Simulation summary

r2SCAN-D4//PBE0-D3(BJ) gives the gas-phase reaction ZnMe2 → ZnMe + Me (remark: the same calculation in ωB97M-V missed its lab check) a bond strength as the dissociation enthalpy at T = 298 K of 288.7 kJ/mol.
r2SCAN+rVV10 predicts that a bilayer of α-In2Se3-type Ga2S3 (fourfold side up) on α-In2Se3-type Ga2S3 (fourfold side down) with its upper layer shifted 7/12 of the cell's long diagonal from AbBcA AbCcA stacking (sites lettered from the bottom, anions in capitals, AbBcA BcAaB is at 1/3) (remark: not checked against measurements) has an energy relative to AbBcA BcAaB stacking of 11.58 meV per unit cell and an interlayer spacing d (between the facing atomic planes) of 3.232 Å.
PBE0-D3(BJ)//ωB97X-D3(BJ) gives the SiCl3SiClSiCl3 + Cl channel of gas-phase Si3Cl8 dissociation (parent molecule: octachlorotrisilane) (remark: not checked against measurements) a ΔE_diss(0 K) of 4.38 eV.
r2SCAN predicts that a pair of substitutional P and S atoms on the Cu sublattice of Cu (space group Fm-3m) (supercell, N_sites = 108) (remark: the two sharing one site, which wasn't tried, may be lower) has a P–S separation in the most stable configuration found of 3.14 Å.